First-principles data

formula  symmetry  case  theory  remark  result
ordered In0.125Al0.875N  #8  Au_i, ordered phase of the alloy  r2SCAN  -  Bader charge of the Au atom (defect charge +1) -0.26 e
ordered Hf0.5Zr0.5O2  #7  Y_Zr-Ga_Hf, polar orthorhombic phase, Hf and Zr in alternate (001) planes, charge -1, spin 1/2, about C1 symmetry, nucleus: Hf with 7 O at 2.03 to 2.29 Å, 2.29 Å from the atom with the most spin  PBEsol on HSE06 geometries  this charge is never the stable one  net spin on the atom (in its Voronoi cell) -0.010 electrons
amorphous 3:2:1 indium-gallium-zinc oxide  -  O atom (neighbours Ga at 1.82 Å (which has 4 O), In at 2.13 Å (6 O), In at 2.19 Å (6 O); 3.36 Å from the defect) at an O vacancy (charge +2; the missing O was bonded to 1 In and 2 Ga; nearest metals In at 2.3 Å, Ga at 2.3 Å, Ga at 2.4 Å, In at 2.9 Å and In at 3.4 Å)  r2SCAN  not checked against measurements; a learned potential made the glass; includes a lasting rearrangement of the glass; without the cell's charged background, about 0.2 eV higher per unit of positive charge; with the core hole its sign may differ  initial-state O 1s binding-energy shift (relative to its element's mean in the defect-free film) -0.12 eV; initial-state O 1s binding-energy shift (relative to the same atom without the defect) -0.86 eV
fluorinated (111)-oriented slab of bixbyite In2O3 with 3.4 × 10¹⁴ fluorine atoms per cm²  -  ligand transfer F* + SnCl4 → Cl* + SnFCl3, which hands Cl to a top In atom (originally bonded to 3 O and 3 F), surface unit cell of 1.78 nm²  HSE06-D3(BJ)//r²SCAN+rVV10  not checked against measurements; the reagent may bind far more strongly at the surface's O  adsorption energy before reaction (negative if bound) -2.07 eV
monoclinic Ga2O3  -  V_Ga-Hf_Ga, charge -1, spin 1/2, on the Ga site with 4 O at a mean 1.84 Å and the Ga site with 4 O at a mean 1.84 Å, about Cs symmetry, nucleus: Ga with 6 O at 1.93 to 2.11 Å, 1.99 Å from the atom with the most spin, mean of 2 alike  HSE06  this charge is never the stable one  quadrupole coupling eQVzz/h of ⁶⁹Ga 10.7 MHz; field-gradient asymmetry η 0.25; net spin on the atom (in its Voronoi cell) -0.007 electrons; net s spin on the atom (in its PAW sphere) -0.005 electrons; net p spin on the atom (in its PAW sphere) -0.008 electrons; net d spin on the atom (in its PAW sphere) 0.001 electrons
InGaZnO4 with an amorphous structure  -  Ga atom (with a share of the trapped electrons; neighbours O at 1.86, 1.91 and 1.95 Å; nearest metal Ga at 2.54 Å; 1.65 Å from the defect) at an O vacancy holding one H (charge -1; as H on metal; the missing O was bonded to 1 In and 2 Ga; nearest metals Ga at 1.7 Å, Ga at 1.8 Å, In at 2.4 Å, Zn at 2.8 Å and Zn at 3.2 Å)  HSE06 on r²SCAN geometries  such values missed their lab check; a learned potential made the glass; metals trap two of the electrons, and in HSE06 such forms are almost never as stable as charge +1  quadrupole coupling C_Q of ⁷¹Ga -25.0 MHz; field-gradient asymmetry η 0.29
gas-phase dissociative ionization e⁻ + PdCpH → PdCp + H⁺ + 2 e⁻  -  -  B2GP-PLYP-D3(BJ)//ωB97X-D3(BJ)  not checked against measurements; a structure keeps a stray imaginary mode  thermochemical threshold energy at 0 K 16.13 eV
an antiparallel bilayer of CdI2-type ZnBr2 on SnS2 midway between AbC AcB and AbC BaC stacking  -  sites lettered from the bottom, anions in capitals, strained to a common lattice  optB86b-vdW  not checked against measurements; sensitive to the choice of valence shells  energy relative to AbC AcB stacking 14.59 meV per unit cell; interlayer spacing between the facing atomic planes 3.245 Å
wurtzite AlN with 8.33% Ca and 8.33% Zr on the cation sublattice  -  uniform switching path through layered-hexagonal, (0001) film, ε_biax = -3%, one quasirandom Al40Ca4Zr4N48 cell  LDA  the same calculation in r2SCAN+rVV10 missed its lab check; real films switch at far lower fields  intrinsic coercive field from the path's steepest slope (forward) 44.4 MV/cm; intrinsic coercive field from the path's steepest slope (backward) 41.6 MV/cm
extra yttrium atom in H-free silicon oxycarbide glass containing 9% C  -  total cell charge +1, mean over cells of the lowest-energy site  r2SCAN  the glass is a bond-switching model  Bader charge of Y 2.23 e; net spin moment 0.0 μB
SiH2Cl2 on Si-terminated CoSi2(111) with 0.7 iPr-DAD nm⁻² preadsorbed  -  1.49 nm² cell, iPr-dad: 1,4-diisopropyl-1,4-diazabutadiene  r²SCAN+rVV10//rev-vdW-DF2  the same calculation in rev-vdW-DF2 missed its lab check on clean surfaces  adsorption energy (negative if bound) -0.44 eV
4H-polytype SiC(000-1) with a single H on each top C atom, after it has adsorbed 6.1 HF per nm²  -  surface unit cell of 0.98 nm²  r²SCAN+rVV10  a rebuilt layer, which a real surface needn't reach; on the hexagonally stacked one of this polytype's two terraces  mean Bader charge (added F bonded to 1 Si) -0.87 e; mean F-Si bond length (added F bonded to 1 Si) 1.580 Å